First-principles data

compound  symmetry  system  theory  remark  result
tetragonal NbWMo₂Si₈  I4/mmm  neutral V_Mo center, 24-atom cell  MS2  -  N(E) within ~0.4 eV of EF 0.281 states/eV per atom
Fe2CoPt3Ni2  Pmmm  -  PBEsol  -  N(E) within ~0.4 eV of EF 0.811 states/eV per atom; spin polarisation in the vicinity of the Fermi level -38.16 %; maximum local spin moment 3.031 μB
orthorhombic LaRhNiSnSb  Cmme  Bi_Sb center, 1 in 6  MS1  -  N(E) within ~0.4 eV of EF 0.553 states/eV per atom
LaNi4Cu  F-43m  Cd substituting for Cu, 1 in 4  PBEsol  -  N(E) within ~0.4 eV of EF 1.019 states/eV per atom
Al5N4As  Cm  Si substituting for Al (next to 4 N), 1 in 15  HSE06  -  N(E) within ~0.4 eV of EF 0.055 states/eV per atom
BaCaAu2  P4/mmm  Hf substituting for Ba, 1 in 8  r2SCAN  -  N(E) within ~0.4 eV of EF 0.606 states/eV per atom
In8GaSn6  R-3  -  SCAN+rVV10  -  N(E) within ~0.4 eV of EF 0.440 states/eV per atom
HfNbZn2  P4/mmm  -  vdW-DF-C09  -  N(E) within ~0.4 eV of EF 0.662 states/eV per atom
CoAlSi  F-43m  Ga substituting for Co, 1 in 8  HSE06  -  N(E) within ~0.4 eV of EF 0.394 states/eV per atom
monoclinic Hf₂NbVN₄  Cm  neutral v_V center, 32-atom cell  OFR2  -  N(E) within ~0.4 eV of EF 0.262 states/eV per atom
W  Pm-3n  Mo substituting for W (12-fold site), 1 in 32  HISS  -  N(E) within ~0.4 eV of EF 0.233 states/eV per atom
tetragonal ordered In₀.₆₂₅Ga₀.₃₇₅Te  I4/mmm  neutral V_Ga center (site 2 of 2), 32-atom cell  vdW-DF2  -  N(E) within ~0.4 eV of EF 0.394 states/eV per atom
tetragonal Mg₁₂RhIn₃  P4/mmm  Tl_In center (site 2 of 2), 1 in 6  LAK  -  N(E) within ~0.4 eV of EF 0.404 states/eV per atom
orthorhombic Pd₁₄ZnAs  Amm2  neutral V_Pd center (site 5 of 7), 32-atom cell  r2SCAN+rVV10  -  N(E) within ~0.4 eV of EF 1.014 states/eV per atom
PtNi4CuAl6  P4mm  neutral Al-on-Ni antisite (site 1 of 4), 24-atom cell  r2SCAN  -  N(E) within ~0.4 eV of EF 0.305 states/eV per atom
rhombohedral barium bismuth oxide  -  iridium substitutional on bismuth (site 2 of 2), 1 in 8  PBEsol  -  N(E) within ~0.4 eV of EF 0.147 states/eV per atom; spin polarisation in the vicinity of the Fermi level -57.90 %; cell spin magnetic moment 2.015 μB; maximum local spin moment 0.964 μB
tetragonal La₂ZnO₂  I4/mmm  neutral Laᵢ center, 25-atom cell  r2SCAN  -  N(E) within ~0.4 eV of EF 0.486 states/eV per atom
monoclinic ordered Zr₀.₅Ti₀.₅Se₂  P2/m  In_Ti center, 1 in 4  rVV10  -  N(E) within ~0.4 eV of EF 0.280 states/eV per atom
MgYPt2  Fm-3m  -  HSE06  -  N(E) within ~0.4 eV of EF 0.368 states/eV per atom
trigonal Ta₄MoSi₃C₈  P3m1  Ge_C center (site 4 of 8), 1 in 24  PBEsol  -  N(E) within ~0.4 eV of EF 0.377 states/eV per atom
rhombohedral Ca₂Pt₃Zn  R-3m  neutral V_Ca center, 24-atom cell  r2SCAN  -  N(E) within ~0.4 eV of EF 0.382 states/eV per atom
ScRh2Pt2In3  Cm  -  r2SCAN  doubtful: the cells may differ in a second way, such as a distortion that only some of them made, so their differences needn't come from the stated change  N(E) within ~0.4 eV of EF 0.373 states/eV per atom
tetragonal Sr₂Pt₄Zn₃Ga  P-4m2  neutral Ga_Zn center (4-fold site), 30-atom cell  r2SCAN  -  N(E) within ~0.4 eV of EF 0.334 states/eV per atom
trigonal Mg₂Ge  P31m  -  rev-vdW-DF2  -  N(E) within ~0.4 eV of EF 0.234 states/eV per atom
cubic Ti₂MoPd  Fm-3m  neutral V_Ti center, 32-atom cell  HSE06  -  N(E) within ~0.4 eV of EF 0.452 states/eV per atom
NiAs-type AlP  P63/mmc  -  LDA  -  N(E) within ~0.4 eV of EF 0.201 states/eV per atom
tetragonal Nb₃VIr₄  I4/mmm  -  r2SCAN  -  N(E) within ~0.4 eV of EF 0.874 states/eV per atom; formation energy referenced to the P4/mmm phases of NbIr and VIr 23.15 meV/atom
Y3CuZnAg  I4/mmm  -  vdW-DF3-opt1  -  N(E) within ~0.4 eV of EF 0.858 states/eV per atom
tetragonal Fe₆PtPdNi₄  P4mm  -  mBEEF  -  N(E) within ~0.4 eV of EF 0.644 states/eV per atom; spin polarisation in the vicinity of the Fermi level -53.91 %; maximum local spin moment 2.990 μB
tetragonal Nb₃B₂  P4/mbm  In_Nb center (6-fold site), 1 in 18  r2SCAN+SOC  -  N(E) within ~0.4 eV of EF 0.338 states/eV per atom
orthorhombic Ni₃Cu  Cmmm  neutral V_Ni center (next to 4 Cu and 8 Ni), 32-atom cell  SOGGA  -  N(E) within ~0.4 eV of EF 1.487 states/eV per atom; spin polarisation in the vicinity of the Fermi level -45.79 %; cell spin magnetic moment 10.88 μB; maximum local spin moment 0.548 μB
cubic Mg₂ZrRh  F-43m  In_Mg center (next to 4 Mg and 4 Zr), 1 in 16  vdW-DF2  -  N(E) within ~0.4 eV of EF 0.792 states/eV per atom